Calculated properties

ωB97X-D3(BJ) predicts that gaseous B(vinyl)2 (name: divinylboron) has a Hirshfeld charge on the B atom of 0.22 e, a Hirshfeld charge on each vinyl ligand of -0.11 e, a Hirshfeld spin population on the B atom of 0.35 and a Hirshfeld spin population on each vinyl ligand of 0.33.
ωB97X-D3(BJ) gives gaseous BH2(SMe)⁺ (doublet, cation of: (methanethiolato)borane) a Hirshfeld charge on the B atom of 0.28 e, a Hirshfeld charge on each lone H on the central B of 0.01 e, a Hirshfeld charge on the methanethiolato ligand of 0.69 e, a Hirshfeld spin population on the B atom of 0.04, a Hirshfeld spin population on each lone H on the central B of 0.03 and a Hirshfeld spin population on the methanethiolato ligand of 0.90.
ωB97X-D3(BJ) gives gaseous BOCl (name: chlorooxoboron) a Hirshfeld charge on the B atom of 0.32 e, a Hirshfeld charge on the O atom of -0.36 e and a Hirshfeld charge on the Cl atom of 0.04 e.
ωB97X-D3(BJ) gives gaseous B(CF3)Cl2⁻ (doublet, anion of: dichloro(trifluoromethyl)borane) a Hirshfeld charge on the B atom of -0.14 e, a Hirshfeld charge on the trifluoromethyl ligand of -0.35 e, a Hirshfeld charge on each Cl atom of -0.25 e, a Hirshfeld spin population on the B atom of 0.64, a Hirshfeld spin population on the trifluoromethyl ligand of 0.14 and a Hirshfeld spin population on each Cl atom of 0.11.
ωB97X-D3(BJ) predicts that gaseous BBr3(py)⁺ (doublet, cation of: tribromo(pyridine)boron) has a Hirshfeld charge on the B atom of 0.09 e, a least positive Hirshfeld charge on one Br atom of -0.01 e, a most positive Hirshfeld charge on one Br atom of 0.17 e, a Hirshfeld charge on the pyridine ligand of 0.58 e, a Hirshfeld spin population on the B atom of 0.02 and a lowest Hirshfeld spin population on one Br atom of 0.00.
ωB97X-D3(BJ) gives gaseous BMeI⁻ (singlet, anion of: iodo(methyl)boron) a Hirshfeld charge on the B atom of -0.31 e, a Hirshfeld charge on the methyl ligand of -0.23 e and a Hirshfeld charge on the I atom of -0.46 e.
ωB97X-D3(BJ) gives gaseous BCl3⁻ (doublet, anion of: boron trichloride) a Hirshfeld charge on the B atom of -0.14 e, a Hirshfeld charge on each Cl atom of -0.29 e, a Hirshfeld spin population on the B atom of 0.67 and a Hirshfeld spin population on each Cl atom of 0.11.
ωB97X-D3(BJ) gives gaseous BH2(OSiMe3) (name: (trimethylsiloxy)borane) a Hirshfeld charge on the B atom of 0.20 e, a Hirshfeld charge on each lone H on the central B of -0.07 e and a Hirshfeld charge on the trimethylsiloxo ligand of -0.06 e.
ωB97X-D3(BJ) predicts that gaseous BH3(PH3) (name: trihydrido(phosphine)boron) has a Hirshfeld charge on the B atom of -0.15 e, a Hirshfeld charge on each lone H on the central B of -0.07 e and a Hirshfeld charge on the phosphine ligand of 0.37 e.
ωB97X-D3(BJ) predicts that gaseous B(allyl)Me2⁻ (doublet, anion of: (allyl)dimethylborane) (remark: the ion is at best metastable) has a Hirshfeld charge on the B atom of 0.01 e, a Hirshfeld charge on the allyl ligand of -0.56 e, a Hirshfeld charge on each methyl ligand of -0.22 e, a Hirshfeld spin population on the B atom of 0.05, a Hirshfeld spin population on the allyl ligand of 0.91 and a Hirshfeld spin population on each methyl ligand of 0.01.
ωB97X-D3(BJ) predicts that gaseous BF(OH) (name: fluoro(hydroxo)boron) has a Hirshfeld charge on the B atom of 0.20 e, a Hirshfeld charge on the F atom of -0.14 e, a Hirshfeld charge on the hydroxo ligand of -0.06 e, a Hirshfeld spin population on the B atom of 0.80, a Hirshfeld spin population on the F atom of 0.09 and a Hirshfeld spin population on the hydroxo ligand of 0.12.
ωB97X-D3(BJ) gives gaseous B(SH)2⁺ (singlet, cation of: bis(sulfanyl)boron) a Hirshfeld charge on the B atom of 0.29 e and a Hirshfeld charge on each sulfanyl ligand of 0.36 e.